Calculated properties

Calculations on SrSn (001)/NaF (100), lattice match 2 with r2SCAN+rVV10 with HSE06 band edges (remark: this method failed a lab check: a barrier's change between two metals on one substrate) yield an n-type barrier height of 2.55 eV and a p-type barrier height of 6.28 eV.
With r2SCAN+rVV10 with HSE06 band edges, we obtain for LaH2 (111)/SrF2 (111) (remark: this method failed a lab check: a barrier's change between two metals on one substrate) an n-type barrier height of 1.42 eV and a p-type barrier height of 7.65 eV.